DFT results

Compound, Space group, Case, Functional, Energy given off on taking up CH4 [eV per molecule], Mass that the first step takes up as CH4 [%]
Ta3B2, P4/mbm, species: CH4, r2SCAN meta-GGA, 1.11, 0.70